{"formula": "Ca2ZrRuO6", "sg": "C2/m, no. 12", "xc": "GGA-PBE", "volumetric mass density [g/cm^3]": 4.881, "average nearest-neighbor distance [Å]": 2.082, "a [Å]": 9.621, "b-axis lattice constant [Å]": 5.653, "length of lattice vector c [Å]": 5.623, "interaxial angle β in the conventional cell [deg]": 124.9}
{"formula": "Mg3Cu2P2S", "sg": "P4/mmm, no. 123", "xc": "r2SCAN+D4", "mean density of states in a window of roughly ±0.2 eV centred on E_F [states/eV per atom]": 0.430}
{"formula": "MoS2", "case": "isolated sheet", "xc": "RPBE", "VBM depth below vacuum [eV]": 5.73}
{"formula": "LiCuClBr", "sg": "R3m, no. 160", "xc": "GGA-PBE", "E_form [eV atom⁻¹]": -1.08}
{"formula": "TaNbCo6", "sg": "P-6m2, no. 187", "case": "uniaxial [0001] strain of -1.2%", "xc": "PET-OMat-S (machine-learned potential)", "strain energy E_s [meV per atom]": 1.729, "σ (uniaxial, tension positive) [GPa]": -3.933}
{"formula": "WMoTe4", "sg": "P-6m2, no. 187", "xc": "optB88-vdW", "elastic constant C33 [GPa]": 39.73, "elastic constant C44 [GPa]": 13.56, "isotropic Poisson ratio (VRH)": 0.219}
{"formula": "Hf3MoC4", "sg": "R-3m, no. 166", "case": "under biaxial strain of +1.5% in the (0001) plane", "xc": "PET-MAD-S 1.6 (machine-learned potential)", "strain energy E_s [meV per atom]": 8.576, "mean biaxial stress (tension positive) [GPa]": 7.587}
{"formula": "β-Sn3N4", "sg": "P63/m, no. 176", "xc": "PET-OMAD-S (machine-learned potential)", "remark": "without LO-TO splitting", "ω_max(Γ) [cm⁻¹]": 755}
{"formula": "In6Mn2PtO8", "sg": "Fm-3m", "xc": "PBE+U", "atomic volume [Å³ per atom]": 16.2}
{"formula": "In2Ge2O5", "sg": "P-3m1, no. 164", "xc": "rVV10", "volumetric mass density [g/cm^3]": 6.013, "average nearest-neighbor distance [Å]": 2.274, "a [Å]": 3.390, "length of lattice vector c [Å]": 12.62, "average nearest-neighbor distance at the 3-coordinate In site [Å]": 2.110}
{"formula": "Hf6BSnSi", "sg": "P-6", "xc": "GGA-PBEsol", "atomic volume [Å³ per atom]": 18.4}
{"formula": "MgZn3S2Se2", "sg": "P3m1, no. 156", "xc": "PBE0", "calculated direct band gap [eV]": 3.338}
{"formula": "K2Se5", "sg": "P212121", "xc": "PET-OMat-S (machine-learned potential)", "remark": "doubtful: it relaxed to a cell whose proportions differ from the given one's by over 8%", "E_form [eV atom⁻¹]": -0.58}
{"formula": "In4Al2B2Sb3As5", "sg": "P1, no. 1", "xc": "r²SCAN", "total-energy difference E − E(ordered Amm2) [meV per atom]": 23.27}
{"formula": "W3CoSi8", "sg": "Immm, no. 71", "xc": "GGA-PBEsol", "volumetric mass density [g/cm^3]": 8.853, "average nearest-neighbor distance [Å]": 2.537, "a [Å]": 4.510, "b-axis lattice constant [Å]": 7.722, "length of lattice vector c [Å]": 8.995, "average nearest-neighbor distance at the 10-coordinate Co site [Å]": 2.552}
{"formula": "In4PAs3", "sg": "R3m, no. 160", "case": "P = 4 GPa", "xc": "PBE+D3", "remark": "doubtful: the gap is so narrow that the bands may be crossed or inverted", "calculated direct band gap [eV]": 0.019}
{"formula": "OsNi2Sn7", "sg": "Fmm2, no. 42", "xc": "GGA-PBE", "net magnetization [μ_B/atom]": 0.00}
{"formula": "AuBr", "sg": "I41/amd, no. 141", "case": "P = 4 GPa", "xc": "PBE+D3", "calculated electronic band gap [eV]": 1.44}
{"formula": "HfTa2Nb2C5", "sg": "R-3m", "xc": "PET-MAD-S 1.6 (machine-learned potential)", "remark": "without LO-TO splitting", "ω_max(Γ) [cm⁻¹]": 637}
{"formula": "TiS2", "sg": "P63/mmc, no. 194", "case": "uniaxially strained by -1.5% along [0001], zero transverse strain", "xc": "DFT-LDA", "lowest zone-centre optic mode frequency (negative when imaginary) [cm⁻¹]": 23.67}
{"formula": "Ta3Hf2C5", "sg": "I4/mmm", "xc": "DFT-LDA", "mean density of states in a window of roughly ±0.2 eV centred on E_F [states/eV per atom]": 0.290}
{"formula": "TiTaNbCo9", "sg": "Amm2, no. 38", "xc": "GGA-PBE", "atomic volume [Å³ per atom]": 11.9}
{"formula": "CoNiCu", "sg": "Cm", "case": "-3% uniaxial strain along [010]", "xc": "GGA-PBEsol", "a [Å]": 9.206, "b-axis lattice constant [Å]": 2.385, "length of lattice vector c [Å]": 5.985, "volumetric mass density [g/cm^3]": 9.473, "average nearest-neighbor distance [Å]": 2.385, "minimum first-shell coordination distance d_min of Co [Å]": 2.384}
{"formula": "ZrSi4N5", "sg": "R-3m", "xc": "GGA-PBE", "atomic volume [Å³ per atom]": 10.5}